Calculated properties

compound; case; method; remark; result
In-Ga-Zn oxide (amorphous, 3:1:1 metal atomic ratio); "O atom (bonded to 1 In, 1 Ga and 1 Zn; 2.40 Å from the defect) at an O vacancy (charge +2; the missing O was bonded to 2 In and 1 Ga; nearest metals Ga at 2.1 Å, In at 2.2 Å, In at 2.3 Å, In at 3.1 Å and Zn at 3.4 Å)"; DFT (r2SCAN); "such values missed their lab check; a learned potential made the glass"; "electric quadrupole coupling constant C_Q of the O-17 nucleus 5.47 MHz; ηQ 0.07"
In-Ga-Zn oxide (amorphous, 3:2:1 metal atomic ratio); O atom (bonded to 3 Ga at 1.87 to 1.93 Å), melt-quench model no. 6, without defects; DFT (r2SCAN); "such values missed their lab check; a learned potential made the glass"; "electric quadrupole coupling constant C_Q of the O-17 nucleus 5.62 MHz; ηQ 0.39"
In-Ga-Zn oxide (amorphous, 2:1:1 metal atomic ratio); "O atom (bonded to 1 In, 1 Ga and 2 Zn; 3.09 Å from the defect) at an O vacancy (charge 0; the missing O was bonded to 3 In and 1 Zn; nearest metals In at 1.8 Å, Zn at 2.1 Å, In at 2.3 Å, In at 2.3 Å and Ga at 3.3 Å)"; HSE06 on r2SCAN geometries; "such values missed their lab check; a learned potential made the glass"; electric quadrupole coupling constant C_Q of the O-17 nucleus 4.08 MHz
amorphous In2O3 (a-In2O3); "O atom (bonded to 4 In; 3.85 Å from the defect) at interstitial H (charge +1; as a hydroxyl; nearest metals In at 2.4 Å, In at 2.7 Å, In at 2.8 Å, In at 2.9 Å and In at 3.7 Å)"; LAK on r2SCAN geometries; "such values missed their lab check; a learned potential made the glass"; electric quadrupole coupling constant C_Q of the O-17 nucleus 3.02 MHz
indium gallium oxide (amorphous, 1 In per 1 Ga); "O atom (bonded to 2 In and 1 Ga; to 3 In and 1 Ga without the defect; 3.72 Å from the defect) at an O vacancy (charge +2; the missing O was bonded to 3 In and 1 Ga; nearest metals In at 2.0 Å, In at 2.1 Å, Ga at 2.3 Å, In at 2.5 Å and Ga at 3.3 Å)"; DFT (r2SCAN); "such values missed their lab check; a learned potential made the glass"; "electric quadrupole coupling constant C_Q of the O-17 nucleus 5.82 MHz; ηQ 0.33"
indium gallium oxide (amorphous, 3 In per 1 Ga); "O atom (bonded to 4 In; 3.53 Å from the defect) at interstitial H (charge -1; as a hydroxyl; nearest metals In at 2.6 Å, In at 2.6 Å, In at 3.0 Å, In at 3.0 Å and Ga at 3.2 Å)"; DFT (r2SCAN); "such values missed their lab check; a learned potential made the glass; it may ionize in a larger cell; metals trap two of the electrons, and in HSE06 such forms are almost never as stable as charge +1; includes a lasting rearrangement of the glass"; "electric quadrupole coupling constant C_Q of the O-17 nucleus 3.55 MHz; ηQ 0.75"
indium gallium oxide (amorphous, 2 In per 1 Ga); "O atom (bonded to 2 In and 1 Ga; 3.49 Å from the defect) at an O vacancy (charge 0; the missing O was bonded to 4 In; nearest metals In at 1.8 Å, In at 2.1 Å, In at 2.3 Å, In at 2.7 Å and Ga at 3.7 Å)"; HSE06 on r2SCAN geometries; "such values missed their lab check; a learned potential made the glass"; electric quadrupole coupling constant C_Q of the O-17 nucleus 3.61 MHz
amorphous InGaZnO4 with a low mass density of 4.75 g cm⁻³; "O atom (bonded to 2 In, 1 Ga and 1 Zn; to 1 In, 1 Ga and 1 Zn without the defect; 3.09 Å from the defect) at an O vacancy (charge 0; the missing O was bonded to 2 In and 1 Ga; nearest metals Ga at 1.4 Å, In at 2.0 Å, In at 2.0 Å, Ga at 3.1 Å and Zn at 3.1 Å)"; HSE06 on r2SCAN geometries; "such values missed their lab check; a learned potential made the glass"; electric quadrupole coupling constant C_Q of the O-17 nucleus -3.24 MHz
In-Ga-Zn oxide (amorphous, 1:3:6 metal atomic ratio); "O atom (bonded to 2 Ga and 1 Zn; 3.45 Å from the defect) at interstitial H (charge -1; as H on metal; nearest metals Zn at 1.6 Å, In at 2.2 Å, Zn at 2.6 Å, Ga at 2.7 Å and Ga at 3.1 Å)"; LAK on r2SCAN geometries; "such values missed their lab check; a learned potential made the glass; usually not the lowest form at this charge; includes a lasting rearrangement of the glass"; electric quadrupole coupling constant C_Q of the O-17 nucleus 4.52 MHz
In-Ga-Zn oxide (amorphous, 10:1:1 metal atomic ratio); "O atom (bonded to 3 In; 3.27 Å from the defect) at interstitial H (charge -1; as H on metal; nearest metals Ga at 1.6 Å, In at 2.9 Å, In at 3.1 Å, Zn at 3.2 Å and In at 3.3 Å)"; LAK on r2SCAN geometries; "such values missed their lab check; a learned potential made the glass; the structure isn't a minimum in HSE06; usually not the lowest form at this charge"; electric quadrupole coupling constant C_Q of the O-17 nucleus 5.23 MHz
amorphous Ga-Zn oxide (Ga:Zn = 2:1); "O atom (bonded to 3 Ga; 3.52 Å from the defect) at an O vacancy (charge +2; the missing O was bonded to 2 Ga and 1 Zn; nearest metals Ga at 1.9 Å, Ga at 2.1 Å, Zn at 2.5 Å, Ga at 3.4 Å and Ga at 3.5 Å)"; LAK on r2SCAN geometries; "such values missed their lab check; a learned potential made the glass"; electric quadrupole coupling constant C_Q of the O-17 nucleus 4.88 MHz
amorphous Ga-Zn oxide (Ga:Zn = 1:1); O atom (bonded to 1 Ga and 2 Zn at 1.84 to 1.92 Å), defect-free, quenched sample 4; DFT (r2SCAN); "such values missed their lab check; a learned potential made the glass"; "electric quadrupole coupling constant C_Q of the O-17 nucleus 4.96 MHz; ηQ 0.70"